Calculated properties

* anatase TiO2 with 1 In for Ti and 1 V for Ti in 16 formula units, lowest arrangement found, stress-free, space group P1, the ideal anatase cell's axes a ≤ b: PBEsol on r2SCAN+rVV10 geometries (remark: not checked against measurements) average Born effective charge of Ti along the a axis 6.40 e, avg. Ti Born effective charge (BEC, bb component) 6.27 e, average Born effective charge of Ti along the c axis 5.60 e, average Born effective charge of V along the a axis 6.81 e, avg. V Born effective charge (BEC, bb component) 6.02 e, average Born effective charge of V along the c axis 6.08 e